First-principles data

DFT (PBEsol) run on Ba3In4Ge2 in C2/m finished: ΔHf = -0.5 eV per atom
rev-vdW-DF2 run on Mo2VS3Se3 in Cm, sheet, 1 layer finished: ΔHf = -0.8 eV per atom